Calculated properties

Within HSE06 on r2SCAN geometries, an In atom (neighbours O at 2.08, 2.11, 2.12, 2.16 and 2.18 Å; nearest metal In at 3.09 Å; 2.73 Å from the defect) at interstitial H (charge 0; as H on metal; nearest metals Zn at 1.7 Å, In at 2.7 Å, In at 2.7 Å, In at 2.8 Å and In at 3.0 Å) in amorphous indium gallium zinc oxide with an atomic ratio of In:Ga:Zn = 4:1:1 (remark: a learned potential made the glass; this method's Ga and In couplings were 30 to 70% too small in two measured radicals; the isotropic part lacks core polarization; this form is never the stable one in HSE06) is found to have an isotropic ¹¹⁵In hyperfine coupling of -45.3 MHz, a principal ¹¹⁵In hyperfine value (smallest in size) of -43.9 MHz, a principal ¹¹⁵In hyperfine value (middle in size) of -45.2 MHz and a principal ¹¹⁵In hyperfine value (largest in size) of -46.7 MHz.
Within r2SCAN+rVV10, an N(Ga)2(Al) dangling-bond defect near the interfaces of Si3N4 with the polar faces of Al0.25Ga0.75N (1.0 Å into the Al0.25Ga0.75N from interface 2, the N face, (000-1), of Al0.25Ga0.75N against Si3N4, total charge 0, reaction: N• + H2 → N-H + H) (remark: one path at one site in one model; the bonds that change differ from those named; the released atom ends up bonded, not free; an end point may not be fully relaxed; more than one step, with one saddle converged; not checked against measurements) is found to have an energy of the transition state relative to the neutral dangling bond alone and H2 in the gas of 0.72 eV.